Calculated properties

| formula | system | theory | remark | U_eff = E(q+1) + E(q−1) − 2E(q) at q = +1 [eV] |
|---|---|---|---|---|
| a-InGaZnO4 | tellurium substituting for gallium, mean over sites | HSE | this method failed its lab check; a learned potential made the glass; only 3 of 6 sites gave a value | 2.67 |